[r2SCAN with semicore states] amorphous InGaZnO4 with a low mass density of 5.24 g cm⁻³, O atom (bonded to 2 Ga and 1 Zn at 1.83 to 1.94 Å), undefected host, quenched structure no. 6 (remark: such values missed their lab check; a learned potential made the glass): quadrupole coupling C_Q of ¹⁷O = 5.36 MHz
[HSE06 on r2SCAN geometries] amorphous oxide of In and Ga in the atomic ratio 1:5, O atom (bonded to 3 Ga; 3.32 Å from the defect) at interstitial H (charge +1; as a hydroxyl; nearest metals Ga at 2.4 Å, Ga at 2.5 Å, In at 2.5 Å, Ga at 2.8 Å and Ga at 2.9 Å) (remark: such values missed their lab check; a learned potential made the glass): quadrupole coupling C_Q of ¹⁷O = 4.12 MHz
[LAK on r2SCAN geometries] amorphous In-Ga-Zn oxide (In:Ga:Zn = 5:1:6), O atom (bonded to 1 In and 3 Zn; 3.11 Å from the defect) at an O vacancy holding one H (charge -1; as H on metal; the missing O was bonded to 1 In, 1 Ga and 2 Zn; nearest metals Zn at 2.0 Å, In at 2.1 Å, Zn at 2.3 Å, Ga at 2.4 Å and Zn at 2.9 Å) (remark: such values missed their lab check; a learned potential made the glass; it may ionize in a larger cell; metals trap two of the electrons, and in HSE06 such forms are almost never as stable as charge +1): quadrupole coupling C_Q of ¹⁷O = 2.10 MHz
[HSE06 on r2SCAN geometries] amorphous In-Ga-Zn-O (In:Ga:Zn = 2:1:1), O atom (of a hydroxyl; neighbours Ga at 1.94 Å (which has 5 O), In at 2.20 Å (6 O); H at 0.985 Å; 0.99 Å from the defect) at interstitial H (charge -1; as a hydroxyl; nearest metals Ga at 2.5 Å, Ga at 2.6 Å, In at 2.7 Å, In at 2.7 Å and In at 2.8 Å) (remark: such values missed their lab check; a learned potential made the glass; metals trap two of the electrons, and in HSE06 such forms are almost never as stable as charge +1; includes a lasting rearrangement of the glass): quadrupole coupling C_Q of ¹⁷O = -4.60 MHz, field-gradient asymmetry η = 0.76
[LAK on r2SCAN geometries] amorphous In-Ga-Zn-O (In:Ga:Zn = 1:3:6), O atom (bonded to 2 In and 2 Zn; 3.88 Å from the defect) at interstitial H (charge +1; as a hydroxyl; nearest metals Ga at 2.4 Å, Zn at 2.4 Å, Zn at 2.6 Å, Ga at 3.2 Å and Zn at 3.4 Å) (remark: such values missed their lab check; a learned potential made the glass): quadrupole coupling C_Q of ¹⁷O = -2.19 MHz
[r²SCAN] amorphous In-Ga oxide (In:Ga = 1:2), O atom (bonded to 3 Ga at 1.82 to 1.96 Å), defect-free, quenched sample 1 (remark: such values missed their lab check; a learned potential made the glass): quadrupole coupling C_Q of ¹⁷O = 4.76 MHz, field-gradient asymmetry η = 0.16
[r²SCAN] amorphous In-Ga-Zn-O (In:Ga:Zn = 4:2:3), O atom (bonded to 3 In and 1 Zn; 2.14 Å from the defect) at interstitial H (charge -1; as a hydroxyl; nearest metals Zn at 2.3 Å, Zn at 2.3 Å, Zn at 2.5 Å, In at 2.7 Å and In at 3.1 Å) (remark: such values missed their lab check; a learned potential made the glass; it may ionize in a larger cell; metals trap two of the electrons, and in HSE06 such forms are almost never as stable as charge +1): quadrupole coupling C_Q of ¹⁷O = 2.15 MHz, field-gradient asymmetry η = 0.51
[LAK on r2SCAN geometries] amorphous In-Ga-Zn-O (In:Ga:Zn = 3:1:1), O atom (neighbours Ga at 1.84 Å (which has 3 O), Ga at 2.02 Å (5 O), In at 2.05 Å (5 O); 2.91 Å from the defect) at an O vacancy holding one H (charge -1; as H on metal; the missing O was bonded to 2 In and 1 Ga; nearest metals Ga at 1.9 Å, In at 2.2 Å, In at 2.5 Å, In at 3.5 Å and In at 3.7 Å) (remark: such values missed their lab check; a learned potential made the glass; it may ionize in a larger cell; metals trap two of the electrons, and in HSE06 such forms are almost never as stable as charge +1): quadrupole coupling C_Q of ¹⁷O = 4.52 MHz, field-gradient asymmetry η = 0.33
[HSE06 on r2SCAN geometries] amorphous oxide of Ga and Zn in the atomic ratio 1:1, O atom (bonded to 3 Ga; 3.09 Å from the defect) at interstitial H (charge +1; as a hydroxyl; nearest metals Ga at 2.4 Å, Ga at 2.4 Å, Ga at 2.9 Å, Ga at 3.1 Å and Ga at 3.7 Å) (remark: such values missed their lab check; a learned potential made the glass): quadrupole coupling C_Q of ¹⁷O = 5.94 MHz
[r²SCAN] amorphous oxide of In and Zn in the atomic ratio 5:1, O atom (bonded to 2 In and 1 Zn; 3.30 Å from the defect) at an O vacancy (charge +2; the missing O was bonded to 4 In and 1 Zn; nearest metals Zn at 2.2 Å, In at 2.5 Å, In at 2.6 Å, In at 2.7 Å and In at 2.8 Å) (remark: such values missed their lab check; a learned potential made the glass): quadrupole coupling C_Q of ¹⁷O = 4.77 MHz, field-gradient asymmetry η = 0.49
[LAK on r2SCAN geometries] amorphous In-Ga-Zn-O (In:Ga:Zn = 3:1:2), O atom (bonded to 3 In and 1 Zn; 2.72 Å from the defect) at interstitial H (charge -1; as a hydroxyl; nearest metals Zn at 2.4 Å, Zn at 2.4 Å, Zn at 2.5 Å, In at 2.8 Å and In at 2.9 Å) (remark: such values missed their lab check; a learned potential made the glass; metals trap two of the electrons, and in HSE06 such forms are almost never as stable as charge +1): quadrupole coupling C_Q of ¹⁷O = 1.92 MHz
[HSE06 on r2SCAN geometries] amorphous In-Ga-Zn oxide (In:Ga:Zn = 1:3:2), O atom (bonded to 2 Ga and 2 Zn; 2.85 Å from the defect) at an O vacancy holding one H (charge +1; as H on metal; the missing O was bonded to 1 Ga and 3 Zn; nearest metals Ga at 1.7 Å, Zn at 2.1 Å, Zn at 2.1 Å, Zn at 2.3 Å and Ga at 3.0 Å) (remark: such values missed their lab check; a learned potential made the glass; the sign means little, as η is near 1): quadrupole coupling C_Q of ¹⁷O = 2.58 MHz